Calculated properties

* Sc2Ni4GaGe3 (P-4m2), Zn substituting for Ge (4-fold site), 1 in 12: LDA (remark: doubtful: it includes the strain energy of another functional's geometry) ΔE_sub 0.75 eV
* D019 MoIr₃, manganese incorporated on the molybdenum sublattice, sublattice concentration 1/6: HSE06 (remark: doubtful: it includes the strain energy of another functional's geometry) ΔE_sub -0.02 eV
* tetragonal Ag₂Bi₂O₂SSe (P4mm), chlorine incorporated on the sulfur sublattice, sublattice concentration 1/4: LDA (remark: doubtful: it includes the strain energy of another functional's geometry) ΔE_sub -0.05 eV
* alpha-LaB₃O₆, selenium incorporated on the oxygen sublattice (site 1 of 3), sublattice concentration 1/36: r²SCAN+D4 (remark: doubtful: the cell isn't fully relaxed) ΔE_sub 5.89 eV
* ZrTi3V8 (P3m1), Cr substituting for V (site 1 of 4), 1 in 24: MACE-MPA-0 (machine-learned potential) ΔE_sub -0.19 eV
* monoclinic NbTe₄ (C2/c), indium incorporated on the niobium sublattice, sublattice concentration 1/6: HSE06 (remark: doubtful: it includes the strain energy of another functional's geometry) ΔE_sub 2.45 eV
* wurtzite-stannite MgCu₂SiS₄, strontium incorporated on the magnesium sublattice, sublattice concentration 1/4: GGA-PBEsol ΔE_sub -1.01 eV
* trigonal ZrNbAlC (P3̄m1), germanium incorporated on the aluminum sublattice, sublattice concentration 1/8: HSE06 ΔE_sub -0.39 eV
* hexagonal SrRh₆Ge₃Si (P6̄m2), indium incorporated on the silicon sublattice, sublattice concentration 1/6: PET-MAD-S 1.6 (machine-learned potential) ΔE_sub 2.69 eV
* 1T-NbS2 (P-3m1), V substituting for Nb, 1 in 9: rVV10 ΔE_sub 0.44 eV
* monoclinic In₈N₃P₂As₃ (Pm), selenium incorporated on the phosphorus sublattice (site 2 of 2), sublattice concentration 1/4: GGA-PBEsol ΔE_sub -0.93 eV
* triclinic In₂Al₄N₃P₃ (P1), zinc incorporated on the indium sublattice (site 1 of 2), sublattice concentration 1/4: r²SCAN+SOC (remark: doubtful: it includes the strain energy of another functional's geometry) ΔE_sub -1.28 eV
* WMn2Si (Fm-3m), Ta substituting for W, 1 in 8: BEEF-vdW (remark: doubtful: it includes the strain energy of another functional's geometry) ΔE_sub -0.52 eV
* orthorhombic ordered MgS₀.₂₅Te₀.₇₅ (Pmn2₁), selenium incorporated on the sulfur sublattice, sublattice concentration 1/4: TM (remark: doubtful: it includes the strain energy of another functional's geometry) ΔE_sub 0.42 eV
* trigonal WVS₃Te (P3m1), arsenic incorporated on the sulfur sublattice (site 5 of 6), sublattice concentration 1/18: rMS-RPBEl (remark: doubtful: it includes the strain energy of another functional's geometry) ΔE_sub 1.16 eV
* orthorhombic NaCdVO₄ (Cmcm), phosphorus incorporated on the oxygen sublattice (2-fold site), sublattice concentration 1/16: r²SCAN ΔE_sub 5.31 eV
* tetragonal La₃Sn₄Bi (I4/mcm), lead incorporated on the tin sublattice, sublattice concentration 1/16: GGA-PBEsol ΔE_sub 0.33 eV
* D022 VPt3 (I4/mmm), Cu substituting for Pt (site 2 of 2), 1 in 24: r²SCAN ΔE_sub 0.39 eV
* Hf2TiPd4As4 (Pm), Te substituting for As (next to 2 Hf, 4 Pd and 1 Ti), 1 in 16: PET-OMAD-S+D3(BJ) (machine-learned potential) ΔE_sub 0.40 eV
* hexagonal Nb₂WCN₂ (P6̄m2), fluorine incorporated on the nitrogen sublattice, sublattice concentration 1/8: r²SCAN+SOC ΔE_sub 1.69 eV
* trigonal TaWGe (P31m), molybdenum incorporated on the tantalum sublattice, sublattice concentration 1/9: GAM (remark: doubtful: it includes the strain energy of another functional's geometry) ΔE_sub 0.80 eV
* monoclinic CdHg₂S₃ (Cc), bromine incorporated on the sulfur sublattice (site 3 of 3), sublattice concentration 1/18: GGA-PBEsol ΔE_sub -0.08 eV
* rhombohedral Mg₂ScNbO₆ (R3), sulfur incorporated on the oxygen sublattice (site 1 of 2), sublattice concentration 1/24: r²SCAN ΔE_sub 4.54 eV
* tetragonal In₂SnTe (I4̄2d), cadmium incorporated on the indium sublattice, sublattice concentration 1/16: PET-OMat-S (machine-learned potential) ΔE_sub 0.25 eV